First-principles data

r²SCANh predicts that Mg2Zn3S2O3 (P1) has a volume of 14.7 Å³/atom.